Calculated properties

Compound; Space group; System; Functional; Substitutional energy [eV]
Mg2VRh5B2; P4/mbm; Ta substituting for V, 1 in 4; r2SCAN; -0.18
HfRhCoIn intermetallic; I4̄m2; palladium replacing rhodium (PdRh), sublattice concentration 1/8; MACE-MPA-0 (machine-learned potential); 0.38